WSnS4 (space group P1) / optB88-vdW / DOS near E_F (about ±0.4 eV): 0.448 states/eV per atom